Computed values

formula  symmetry  case  method  remark  e²qQ/h (⁹¹Zr) [MHz]  atomic spin population (Voronoi partitioning) [electrons]
monoclinic ZrO<sub>2</sub>  P2<sub>1</sub>/c, no. 14  Cl<sub>O</sub>-F<sub>i</sub> pair, charge +1, spin 1/2, on the O site with 3 Zr at a mean 2.09 Å, about C1 symmetry, nucleus: Zr with 7 O at 2.04 to 2.36 Å and 1 Cl at 2.92 Å, 2.18 Å from the atom with the most spin  DD-PBE0 on HSE06 geometries  this charge is never the stable one  25.4  -0.013
HfZrO<sub>4</sub>  Pc, no. 7  La<sub>Hf</sub> center, polar orthorhombic phase, Hf and Zr in alternate (001) planes, charge +2, spin 3/2, about C1 symmetry, nucleus: Zr with 7 O at 2.03 to 2.28 Å, 8.26 Å from the atom with the most spin  DD-PBE0 on HSE06 geometries  a lower, rearranged state exists; the defect's images may have set the spin's place  23.3  0.008